compound; space group; system; method; specific surface energy [J/m²]
(11-20) trigonal Pd2In3 surface; #164; -; r2SCAN+rVV10; 1.17
(110) orthorhombic BaTe2O6 surface; #63; -; r²SCAN; 0.60
(210) orthorhombic Tm2Hg surface; #62; -; r2SCAN+rVV10; 1.43
(031) orthorhombic Ba2Bi3 surface; #71; -; r2SCAN+rVV10; 0.60
(011) orthorhombic ordered Ba0.4Sr0.4Ca0.2TiO3 surface; #38; -; r²SCAN; 1.19
(001) scheelite-type barium molybdate surface; #88; -; r²SCAN; 0.43
Li2ZnSnS4; Pc; (011) surface; r²SCAN; 0.38
(310) tetragonal GaTi8N4 surface; #87; -; r²SCAN; 2.07
(001) orthorhombic Y3HgS surface; #62; -; r²SCAN; 1.11
AuCu3-type ScIn3; Pm-3m; (211) surface; r²SCAN; 0.75
(103) tetragonal Ti4WIr3 surface; #139; -; r²SCAN; 2.66
(123) orthorhombic Tb3Au3Ga8 surface; #71; -; r²SCAN; 0.96
(10-10) hexagonal BaSr2Y6O12 surface; #174; -; r²SCAN; 1.02
(010) monoclinic Zn3TeS2 surface; #9; -; r²SCAN; 0.36
CaCdSn2As4; I-4; (101) surface; r2SCAN+rVV10; 0.65
LaCuOS; P4/nmm; (100) surface; r2SCAN+rVV10; 1.04